Simulation summary

compound  symmetry  case  theory  remark  isotropic hyperfine coupling constant of ⁵⁹Co [MHz]  ⁵⁹Co anisotropic HFCC T (A∥ = a_iso + 2T) [MHz]
ordered Hf₀.₅Zr₀.₅O₂  Pc, No. 7  cobalt atom occupying a hafnium lattice site (CoHf), polar orthorhombic phase, Hf and Zr in alternate (001) planes, charge -3, spin 1, about C1 symmetry, nucleus: Co with 3 O at 2.02 to 2.09 Å, part of the defect and with the most spin  r²SCAN on HSE06 geometries  transition-metal guests' couplings missed their lab check; the orbital term is left out, and may be large; in a test radical the isotropic part was over 25% off the all-electron value  -192  18.9